First-principles data

According to ωB97M-V without VV10//ωB97X-D3(BJ), gaseous S(OiPr)2 (name: diisopropoxosulfur) has a permanent dipole moment (PDM) of 1.20 D.
According to DD-r2SCAN, Y on Hf's site next to interstitial H in monoclinic HfO2 [P21/c] (net spin 1 μB at charge -1 and 0 μB at charge -2, in a metastable form at charge -1) (remark: one charge is never the lowest (negative U); the pair isn't bound at some charges; the host also self-traps holes; such values missed their lab check) has an Eem^vert (h⁺ capture, initial q = -2) of 1.55 eV and a vertical valence-band-to-defect transition energy, initial charge -1 of 5.43 eV.
At the PBE0-D3(BJ)//ωB97X-D3(BJ) level, the reactant complex of the gas-phase insertion Ti(N(CH3)2)2Cl2 + SiCl2 → Ti(N(CH3)2)2(SiCl3)Cl (S = 0) (remark: not checked against measurements) shows an enthalpy at 298 K with respect to the infinitely separated reactants of -46.8 kJ/mol.
At the rev-vdW-DF2 level, the reaction Ir(MeCp)(chd)* → Ir(chd)* + (MeCp)* on Ir(100) (chd: 1,3-cyclohexadiene) (remark: this method puts whole depositions too far uphill; an adsorbate's ring lies on the surface, and has nearly left its metal) shows a ΔrE for separately adsorbed species of -1.13 eV.